Calculated properties

At the r2SCAN level, RuAsP [Pmn21] (remark: doubtful: it includes the strain energy of another functional's geometry) shows a formation energy of -0.56 eV/atom.
According to PBE, ordered Al₀.₇₅In₀.₂₅Sb [P4̄3m] has a birefringence (extraordinary less ordinary index) of 0.000.
According to WC, the (112̄0) surface of AuPt [P6̄m2] (slab thickness = 7.0 Å) has a work function of 5.19 eV.
According to PBEsol, yttrium orthotantalate [P2₁] has an electron effective mass of 1.39 m_e.
According to PBE+D3(BJ), a two-dimensional structure of Ga₅InTe₆ [Cm] (1L nanosheet) has a formation energy of -0.22 eV/atom.
At the r2SCAN level, the (100) surface of P₂Pd₂Sr [I4/mmm] (slab thickness = 4.2 Å) shows a surface energy of 0.85 J/m2.
According to r2SCAN, Bi₂CaPb [P4/mmm] has a density of states within about 0.4 eV of the Fermi level of 0.505 states/eV per atom.
According to PBE+D3, GeSi3C3Sn [P3m1] has a density of states within about 0.4 eV of the Fermi level of 0.147 states/eV per atom.
At the PBE level, a silver-for-palladium substitution in palladium diselenide [Pa3̄] (on 1 of 8 sublattice sites) shows a density of states within about 0.4 eV of the Fermi level of 0.558 states/eV per atom.
According to LDA, a silicon-for-antimony substitution (site 2 of 2) in AsIn₄PSb₂ [Cm] ((001) biaxial strain ε∥ = +3% (ordered-cell indexing), 12.5% Si) has a density of states within about 0.4 eV of the Fermi level of 0.126 states/eV per atom.
According to PET-OMAD-S (machine-learned potential), HfTiSi4 [Amm2] (remark: without LO-TO splitting) has a highest zone-center phonon of 446 cm-1.
At the PBEsol level, CdPb₃SeTe₃ [Amm2] shows a lattice constant a of 4.509 Å, a lattice constant b of 12.21 Å, a lattice constant c of 9.145 Å, a density of 7.885 g/cm³, a mean distance to the nearest neighbour of 2.915 Å and a mean distance from Cd to its 4 nearest neighbours of 2.896 Å.
At the PBE level, a slab model of the (001) surface of In₂Ni₃Sb₂ (thickness: approx. 10 Å, indexing: ordered cell, substitution: Pd for outermost Ni) shows a work function of 4.48 eV.
At the r2SCAN+D3(BJ)-ATM level, the (11-20) surface of InGaS3 [R3c] (9.5 Å film) (remark: doubtful: it includes the strain energy of another functional's geometry) shows a surface energy of 0.52 J/m2.
According to HSE06@PBE, the (0001) surface of tripotassium phosphide [P6₃/mmc] (slab thickness = 10.1 Å) has an ionization potential of 2.54 eV.
At the PBE level, AgCuAl [P3m1] shows a density of states within about 0.2 eV of the Fermi level of 0.297 states/eV per atom and a mean Fermi velocity of 9.440 10⁵ m/s.